Calculated properties

NaHoS2 [R-3m]
functional: r²SCAN50
remark: not the ground state
largest spin moment on one atom: 3.959 μB

AgF6Ru [P-31c, #163]
functional: r²SCANh
largest spin moment on one atom: 1.868 μB